Simulation summary

## TiMnRhGe [F-43m]
DFT (PBEsol) results
ν<sub>H</sub>: 0.294
longitudinal acoustic velocity (polycrystalline average): 6.446 km s⁻¹
polycrystalline transverse sound velocity: 3.479 km s⁻¹
θ<sub>D</sub> from elastic constants: 492.9 K

## CaY<sub>2</sub>O<sub>4</sub> [Fd-3m]
DFT (PBEsol) results
ν<sub>H</sub>: 0.322
longitudinal acoustic velocity (polycrystalline average): 6.552 km s⁻¹
polycrystalline transverse sound velocity: 3.355 km s⁻¹
θ<sub>D</sub> from elastic constants: 448.4 K